First-principles data

Within PBEsol on HSE06 geometries, the H_{i}–C_{O} center in low quartz (SiO2) (charge 0, spin 1/2, about C1 symmetry, nucleus: O with 2 Si at 1.61 to 1.62 Å, 2.79 Å from the atom with the most spin) is found to have an isotropic hyperfine parameter a for ¹⁷O of -2.04 MHz, an A_dip(¹⁷O) (A∥ = A_iso + 2A_dip) of -4.22 MHz, a ¹⁷O nuclear quadrupole coupling e²Qq/h of -4.78 MHz and a Voronoi atomic spin population ρ of 0.025 electrons. Within r²SCAN on HSE06 geometries, La on Hf's site in monoclinic HfO2 (P21/c) (charge +2, spin 3/2, about C1 symmetry, nucleus: O with 3 Hf at 2.09 to 2.24 Å and 1 O at 2.31 Å, 5.25 Å from the atom with the most spin) (remark: a lower, rearranged state exists; in a test radical the isotropic part was over 25% off the all-electron value) is found to have an isotropic hyperfine parameter a for ¹⁷O of -22.7 MHz and an A_dip(¹⁷O) (A∥ = A_iso + 2A_dip) of -20.9 MHz.